{"compound": "In2SSnTe2", "space_group": "P3m1", "system": "lattice fixed to that of In2GeSTe2", "method": "DFT-r2SCAN", "density of states within about 0.2 eV of the Fermi level [states/eV per atom]": 0.423}
{"compound": "Ni2CuS6", "space_group": "C2/m", "method": "r2SCAN+D3(BJ)", "density of states within about 0.2 eV of the Fermi level [states/eV per atom]": 0.546}
{"compound": "aluminum antimonide", "space_group": "R-3m", "method": "TPSS", "density of states within about 0.2 eV of the Fermi level [states/eV per atom]": 0.530, "mean Fermi velocity [10⁵ m/s]": 13.42}
{"compound": "EuSrTi2O6", "space_group": "I-42m", "system": "+0.75% biaxial strain in the (001) plane", "method": "DFT-PBEsol", "density of states within about 0.2 eV of the Fermi level [states/eV per atom]": 1.084, "spin polarisation near the Fermi level [%]": 87.14, "largest spin moment on one atom [μB]": 6.435, "energy relative to the unstrained cell [meV/atom]": 1.159, "mean in-plane stress, positive in tension [GPa]": 2.403}
{"compound": "AlNbW6", "space_group": "R-3m", "method": "DFT-HSE06", "density of states within about 0.2 eV of the Fermi level [states/eV per atom]": 0.453, "shear modulus (Hill average) [GPa]": 118.4, "Young's modulus (Hill average) [GPa]": 311.3, "elastic constant C11 [GPa]": 460.9, "elastic constant C12 [GPa]": 214.2, "elastic constant C13 [GPa]": 171.1}
{"compound": "Hf2N", "space_group": "I41/amd", "method": "DFT-PBEsol", "density of states within about 0.2 eV of the Fermi level [states/eV per atom]": 0.411}
{"compound": "Co2Fe4NiPd", "space_group": "P4mm", "system": "uniaxial strain ε = -1% along [110]", "method": "DFT-PBEsol", "density of states within about 0.2 eV of the Fermi level [states/eV per atom]": 0.935, "spin polarisation near the Fermi level [%]": -67.05, "largest spin moment on one atom [μB]": 2.816}
{"compound": "1T-titanium disulfide", "system": "uniaxial strain ε = -1% along [0001]", "method": "rev-vdW-DF2", "density of states within about 0.2 eV of the Fermi level [states/eV per atom]": 0.184, "mean Fermi velocity [10⁵ m/s]": 2.924, "energy relative to the unstrained cell [meV/atom]": 0.420, "uniaxial stress, positive in tension [GPa]": -0.454}
{"compound": "C2NbV2", "space_group": "R-3m", "system": "lattice fixed to that of HfV2C2", "method": "optB88-vdW", "density of states within about 0.2 eV of the Fermi level [states/eV per atom]": 0.582}
{"compound": "S2Se2TiW", "space_group": "P-6m2", "method": "r2SCAN+D3(BJ)", "density of states within about 0.2 eV of the Fermi level [states/eV per atom]": 0.414}
{"compound": "Nb2Au4Cd3", "space_group": "P-3m1", "method": "HSEsol", "density of states within about 0.2 eV of the Fermi level [states/eV per atom]": 0.419}
{"compound": "TaCo4Al5", "space_group": "P4/mmm", "method": "optB86b-vdW", "density of states within about 0.2 eV of the Fermi level [states/eV per atom]": 0.486}
{"compound": "Ag3Ta", "space_group": "P-6m2", "method": "DFT-HSE06", "density of states within about 0.2 eV of the Fermi level [states/eV per atom]": 0.396, "mean Fermi velocity [10⁵ m/s]": 6.745, "shear modulus (Hill average) [GPa]": 40.29, "Young's modulus (Hill average) [GPa]": 108.4, "elastic constant C11 [GPa]": 196.0, "elastic constant C12 [GPa]": 111.4}
{"compound": "Cr2Ir", "space_group": "Fd-3m", "method": "DFT (LDA)", "density of states within about 0.2 eV of the Fermi level [states/eV per atom]": 0.769}
{"compound": "CrRh6Ru2", "space_group": "C2/m", "system": "+2.4% biaxial strain parallel to (001), zero out-of-plane strain", "method": "r2SCAN+rVV10", "density of states within about 0.2 eV of the Fermi level [states/eV per atom]": 1.122, "energy relative to the unstrained cell [meV/atom]": 31.78, "mean in-plane stress, positive in tension [GPa]": 14.71}
{"compound": "TaW7", "space_group": "P4/mmm", "system": "+2% biaxial strain in the (100) plane", "method": "DFT (LDA)", "density of states within about 0.2 eV of the Fermi level [states/eV per atom]": 0.389, "energy relative to the unstrained cell [meV/atom]": 20.14, "mean in-plane stress, positive in tension [GPa]": 9.988}
{"compound": "LaMgNi", "space_group": "C2/m", "system": "at 2 GPa", "method": "AM05", "density of states within about 0.2 eV of the Fermi level [states/eV per atom]": 0.717}
{"compound": "tungsten", "space_group": "Fd-3m", "system": "under biaxial strain of +0.75% in the (001) plane", "method": "DFT-PBEsol", "density of states within about 0.2 eV of the Fermi level [states/eV per atom]": 1.368, "energy relative to the unstrained cell [meV/atom]": 0.865, "mean in-plane stress, positive in tension [GPa]": 1.283}
{"compound": "ordered TiTe0.5Se0.5", "space_group": "P-6m2", "method": "DFT-PBEsol", "density of states within about 0.2 eV of the Fermi level [states/eV per atom]": 0.576, "mean Fermi velocity [10⁵ m/s]": 2.236}
{"compound": "Mn2Sc", "space_group": "Fd-3m", "method": "LDA (VWN)", "density of states within about 0.2 eV of the Fermi level [states/eV per atom]": 1.351}
{"compound": "AuCu3Sn4", "space_group": "C2/m", "system": "under biaxial strain of -0.8% in the (100) plane", "method": "DFT (LDA)", "density of states within about 0.2 eV of the Fermi level [states/eV per atom]": 0.319}
{"compound": "CoPt3", "space_group": "Pmmn", "lab value": "CoPt3 (Cu3Au type, Pm-3m): ordered moment 1.64 μB (for Co, atomically ordered)", "method": "DFT (LDA)", "density of states within about 0.2 eV of the Fermi level [states/eV per atom]": 1.428, "spin polarisation near the Fermi level [%]": -37.80, "largest spin moment on one atom [μB]": 1.888}
{"compound": "Cu2La2PbSn", "space_group": "P-6m2", "system": "+1.6% biaxial strain parallel to (0001), zero out-of-plane strain", "method": "DFT-PBEsol", "density of states within about 0.2 eV of the Fermi level [states/eV per atom]": 0.299, "energy relative to the unstrained cell [meV/atom]": 7.333, "mean in-plane stress, positive in tension [GPa]": 2.971}
{"compound": "CoNiPtSi3", "space_group": "Pmm2", "system": "under biaxial strain of -1% in the (100) plane", "method": "DFT-PBEsol", "density of states within about 0.2 eV of the Fermi level [states/eV per atom]": 0.551, "energy relative to the unstrained cell [meV/atom]": 0.819, "mean in-plane stress, positive in tension [GPa]": -0.944}
{"compound": "Fe3InMg2", "space_group": "R-3m", "method": "DFT (LDA)", "density of states within about 0.2 eV of the Fermi level [states/eV per atom]": 0.985, "spin polarisation near the Fermi level [%]": -32.01, "shear modulus (Hill average) [GPa]": 50.48, "Young's modulus (Hill average) [GPa]": 130.3, "elastic constant C11 [GPa]": 166.0, "elastic constant C12 [GPa]": 81.24}
{"compound": "Pt2Si", "space_group": "I4/mmm", "system": "+3.6% biaxial strain in the (100) plane, other dimensions held", "method": "DFT-PBEsol", "density of states within about 0.2 eV of the Fermi level [states/eV per atom]": 0.259, "mean Fermi velocity [10⁵ m/s]": 10.48, "energy relative to the unstrained cell [meV/atom]": 52.05, "mean in-plane stress, positive in tension [GPa]": 13.94}
{"compound": "Cr2NiSn3", "space_group": "Cmmm", "method": "DFT-HSE06", "density of states within about 0.2 eV of the Fermi level [states/eV per atom]": 0.372, "largest spin moment on one atom [μB]": 3.719}
{"compound": "Ag7Al3", "space_group": "C2/m", "method": "MS1", "remark": "doubtful: the k-mesh, or the interpolation on it, may be too coarse", "density of states within about 0.2 eV of the Fermi level [states/eV per atom]": 0.233}
{"compound": "Ti2VSi3", "space_group": "Amm2", "system": "+0.5% biaxial strain in the (010) plane", "method": "LAK", "density of states within about 0.2 eV of the Fermi level [states/eV per atom]": 0.505}
{"compound": "Bi3Sc4Se", "space_group": "Cmmm", "method": "vdW-DF-cx", "density of states within about 0.2 eV of the Fermi level [states/eV per atom]": 0.395}
{"compound": "ZrTi2NiSi4", "space_group": "Pm", "system": "-3.6% biaxial strain in the (001) plane", "method": "WC", "density of states within about 0.2 eV of the Fermi level [states/eV per atom]": 0.570}
{"compound": "Al2Ir2MnPdTi2", "space_group": "P-4m2", "method": "TM", "density of states within about 0.2 eV of the Fermi level [states/eV per atom]": 0.313}